DFT results

We ran r2SCAN meta-GGA on Nb2Ti2CN3 [Cmmm] and found that its density of states N(E) averaged over approximately E_F ± 0.2 eV is 0.376 states/eV per atom.
When C49 titanium disilicide [No. 63] (+1.5% biaxial strain parallel to (001), zero out-of-plane strain) is calculated with DFT (PBE) (remark: doubtful: the average over energy may be far from the value at the Fermi level itself, and can even change the other way), the density of states N(E) averaged over approximately E_F ± 0.2 eV is 0.272 states/eV per atom.
We ran revPBE on Mn3AlC [Pm-3m] and found that its density of states N(E) averaged over approximately E_F ± 0.2 eV is 0.918 states/eV per atom, its spin polarization near the Fermi level is -35.61 % and its maximum spin magnetic moment on a single atom is 1.565 μB. In experiments on Mn3AlC (Pm-3m), the ordered moment is 1.25 μB (perovskite type, for Mn).
We ran DFT-LDA on CuS [Pmmn] and found that its density of states N(E) averaged over approximately E_F ± 0.2 eV is 0.496 states/eV per atom and its Fermi-surface average of v_F is 4.670 10⁵ m/s.